Relaxed structures from a DFT study of Sn substituting for W at the (114)[1-10] symmetric tilt grain boundary in C11b WSi2

They can include metastable forms and reference structures, such as a clean host or a free molecule. Learned potentials proposed many of the starting structures, and made any amorphous part.

A slab (96 Si, 1 Sn and 47 W atoms), relaxed in r2SCAN with the first 24 atoms held:
144
Lattice="6.8128 -5.9878 0 6.8128 5.9878 0 0 0 37.21" pbc="T T F"
Si 1.984 0.124 16.901
Si 6.526 0.124 16.901
Si 11.068 0.124 16.901
Si 6.538 -2.527 17.208
Si 4.267 3.461 17.208
Si 8.809 3.461 17.208
W 6.48 -5.102 17.763
W 4.209 0.886 17.763
W 8.751 0.886 17.763
Si 4.564 -1.54 18.155
Si 9.106 -1.54 18.155
Si 6.835 4.448 18.155
Si 7.688 -3.392 19.041
Si 5.416 2.596 19.041
Si 9.958 2.596 19.041
W 2.389 -0.975 19.374
W 6.931 -0.975 19.374
W 11.473 -0.975 19.374
Si 2.749 1.519 19.88
Si 7.291 1.519 19.88
Si 11.833 1.519 19.88
Si 4.812 -1.76 20.519
Si 9.355 -1.76 20.519
Si 7.083 4.228 20.519
Sn 8.814 -3.719 6.443
Si 8.815 0.498 6.496
Si 6.634 -5.581 6.601
Si 4.185 0.414 6.597
W 6.547 0.804 7.538
W 11.081 0.802 7.539
Si 2 -1.505 7.922
Si 6.611 -1.661 7.95
Si 11.016 -1.663 7.951
Si 8.814 2.036 8.236
Si 6.42 -4.065 8.366
Si 4.392 1.92 8.368
W 4.279 -0.765 8.931
W 8.814 -0.738 8.932
W 6.534 5.221 8.932
Si 4.228 -3.317 9.3
Si 8.811 -3.237 9.323
Si 6.584 2.671 9.3
Si 2 0.037 9.848
Si 6.545 0.088 9.902
Si 11.082 0.087 9.903
W 6.546 -2.478 10.402
W 4.263 3.51 10.402
W 8.812 3.498 10.423
Si 6.543 -5.047 10.837
Si 4.267 0.941 10.836
Si 8.812 0.958 10.841
Si 4.261 -1.636 11.358
Si 8.812 -1.623 11.358
Si 6.549 4.352 11.36
W 8.813 -4.19 11.829
W 6.537 1.797 11.872
W 11.088 1.798 11.871
Si 1.999 -0.757 12.34
Si 6.537 -0.762 12.367
Si 11.085 -0.762 12.368
Si 6.536 -3.347 12.847
Si 4.277 2.641 12.848
Si 8.812 2.647 12.841
W 4.267 0.08 13.335
W 8.812 0.079 13.334
W 13.355 0.08 13.336
Si 4.267 -2.494 13.861
Si 8.811 -2.496 13.854
Si 6.542 3.494 13.861
Si 2 0.92 14.325
Si 6.542 0.925 14.333
Si 11.084 0.925 14.333
W 1.998 -1.629 14.84
W 6.542 -1.629 14.837
W 11.08 -1.629 14.837
Si 6.552 -4.225 15.324
Si 4.276 1.763 15.324
Si 8.82 1.765 15.324
Si 4.257 -0.765 15.773
Si 8.8 -0.765 15.774
Si 6.53 5.222 15.774
W 4.297 -3.345 16.298
W 8.837 -3.344 16.295
W 6.565 2.643 16.299
W 7.211 -5.22 20.922
W 4.94 0.768 20.923
W 9.481 0.768 20.923
Si 7.104 -2.66 21.407
Si 4.833 3.327 21.407
Si 9.375 3.327 21.407
Si 2.624 -0.077 21.88
Si 7.166 -0.077 21.88
Si 11.708 -0.077 21.88
W 4.871 -3.505 22.366
W 9.413 -3.505 22.366
W 7.142 2.483 22.367
Si 4.888 -0.915 22.922
Si 9.43 -0.915 22.922
Si 7.159 5.073 22.922
Si 7.147 -4.355 23.365
Si 4.876 1.633 23.365
Si 9.418 1.633 23.365
W 2.62 -1.788 23.859
W 7.162 -1.788 23.859
W 4.891 4.2 23.859
Si 2.612 0.771 24.374
Si 7.154 0.771 24.374
Si 11.696 0.771 24.374
Si 4.887 -2.641 24.848
Si 9.429 -2.641 24.848
Si 7.158 3.347 24.848
W 0.344 -0.067 25.352
W 4.886 -0.067 25.352
W 9.428 -0.067 25.352
Si 7.157 -3.502 25.863
Si 4.886 2.486 25.863
Si 9.428 2.486 25.863
Si 2.615 -0.918 26.382
Si 7.157 -0.918 26.382
Si 11.699 -0.918 26.382
W 2.617 1.642 26.795
W 7.159 1.642 26.795
W 11.7 1.642 26.795
Si 4.887 -1.793 27.327
Si 9.429 -1.793 27.327
Si 7.158 4.194 27.327
Si 7.157 -5.173 27.925
Si 4.886 0.815 27.925
Si 9.428 0.815 27.925
W 7.158 -2.631 28.287
W 4.887 3.357 28.287
W 9.429 3.357 28.287
Si 2.616 0.11 28.946
Si 7.157 0.11 28.946
Si 11.699 0.11 28.946
Si 4.889 -3.529 29.288
Si 9.431 -3.529 29.288
Si 7.16 2.459 29.288
W 4.888 -1.058 29.691
W 9.43 -1.058 29.691
W 7.159 4.93 29.691
Si 2.617 -1.387 30.715
Si 7.159 -1.387 30.715
Si 11.701 -1.387 30.715

A slab (96 Si and 48 W atoms), relaxed in r2SCAN with the first 24 atoms held:
144
Lattice="6.8128 -5.9878 0 6.8128 5.9878 0 0 0 37.21" pbc="T T F"
Si 1.984 0.124 16.901
Si 6.526 0.124 16.901
Si 11.068 0.124 16.901
Si 6.538 -2.527 17.208
Si 4.267 3.461 17.208
Si 8.809 3.461 17.208
W 6.48 -5.102 17.763
W 4.209 0.886 17.763
W 8.751 0.886 17.763
Si 4.564 -1.54 18.155
Si 9.106 -1.54 18.155
Si 6.835 4.448 18.155
Si 7.688 -3.392 19.041
Si 5.416 2.596 19.041
Si 9.958 2.596 19.041
W 2.389 -0.975 19.374
W 6.931 -0.975 19.374
W 11.473 -0.975 19.374
Si 2.749 1.519 19.88
Si 7.291 1.519 19.88
Si 11.833 1.519 19.88
Si 4.812 -1.76 20.519
Si 9.355 -1.76 20.519
Si 7.083 4.228 20.519
Si 8.819 0.545 6.476
Si 6.516 -5.627 6.572
Si 4.312 0.354 6.571
W 6.579 0.768 7.547
W 11.058 0.766 7.546
Si 1.999 -1.503 7.936
Si 6.637 -1.698 7.958
Si 10.986 -1.701 7.956
Si 6.492 -4.077 8.325
Si 4.33 1.909 8.323
Si 8.816 2.037 8.253
W 4.268 -0.764 8.914
W 8.813 -0.742 8.935
W 6.544 5.223 8.916
Si 4.255 -3.326 9.29
Si 8.812 -3.268 9.289
Si 6.559 2.664 9.288
Si 2 0.072 9.816
Si 6.542 0.071 9.91
Si 11.084 0.071 9.91
W 6.532 -2.479 10.417
W 4.278 3.509 10.416
W 8.812 3.487 10.425
Si 6.546 -5.042 10.828
Si 4.265 0.947 10.827
Si 8.812 0.957 10.848
Si 8.812 -1.637 11.349
Si 4.259 -1.638 11.352
Si 6.551 4.35 11.352
W 8.812 -4.188 11.842
W 6.536 1.792 11.875
W 11.089 1.793 11.876
Si 1.999 -0.757 12.329
Si 6.538 -0.768 12.366
Si 11.085 -0.767 12.366
Si 8.812 2.646 12.841
Si 6.533 -3.348 12.85
Si 4.279 2.64 12.85
W 4.267 0.079 13.335
W 8.812 0.077 13.338
W 13.356 0.078 13.336
Si 4.265 -2.495 13.859
Si 8.811 -2.498 13.855
Si 6.543 3.493 13.858
Si 2 0.921 14.32
Si 6.542 0.924 14.332
Si 11.085 0.924 14.332
W 1.998 -1.63 14.842
W 6.541 -1.629 14.84
W 11.08 -1.629 14.84
Si 6.551 -4.226 15.323
Si 4.275 1.762 15.323
Si 8.819 1.765 15.322
Si 4.255 -0.765 15.772
Si 8.8 -0.766 15.774
Si 6.531 5.222 15.772
W 4.297 -3.345 16.301
W 8.837 -3.345 16.299
W 6.565 2.643 16.301
W 7.209 -5.219 20.922
W 4.939 0.769 20.925
W 9.48 0.769 20.927
Si 7.104 -2.658 21.405
Si 4.832 3.328 21.407
Si 9.374 3.327 21.405
Si 2.623 -0.073 21.882
Si 7.167 -0.077 21.882
Si 11.706 -0.077 21.88
W 4.87 -3.501 22.373
W 9.412 -3.502 22.373
W 7.142 2.484 22.373
Si 4.887 -0.911 22.92
Si 9.431 -0.911 22.927
Si 7.158 5.069 22.914
Si 7.146 -4.357 23.354
Si 4.878 1.633 23.365
Si 9.415 1.635 23.37
W 2.615 -1.785 23.856
W 7.161 -1.786 23.857
W 4.894 4.203 23.857
Si 2.607 0.789 24.393
Si 7.155 0.771 24.384
Si 11.693 0.772 24.375
Si 4.879 -2.636 24.842
Si 9.439 -2.635 24.855
Si 7.154 3.343 24.852
W 0.341 -0.065 25.348
W 4.881 -0.065 25.355
W 9.433 -0.065 25.374
Si 7.158 -3.507 25.821
Si 4.887 2.489 25.861
Si 9.411 2.492 25.873
Si 2.612 -0.926 26.336
Si 7.164 -0.888 26.384
Si 11.684 -0.908 26.368
W 2.635 1.649 26.817
W 7.165 1.644 26.81
W 11.686 1.651 26.813
Si 4.867 -1.786 27.316
Si 7.181 4.208 27.33
Si 9.427 -1.83 27.368
Si 7.059 -5.237 27.827
Si 4.955 0.824 27.934
Si 9.389 0.797 27.958
W 7.095 -2.691 28.215
W 4.981 3.377 28.256
W 9.399 3.412 28.287
Si 2.762 -0.022 28.73
Si 11.639 0.037 28.945
Si 7.151 -0.034 29.106
Si 4.779 -3.55 29.334
Si 7.218 2.417 29.302
W 9.397 -1.215 29.748
W 4.891 -1.107 29.704
W 7.191 5.052 29.722
Si 3.59 2.442 29.94
W 8.135 -4.285 29.952
Si 7.097 -2.011 30.688
Si 11.747 -1.452 30.744
Si 2.613 -1.103 30.799
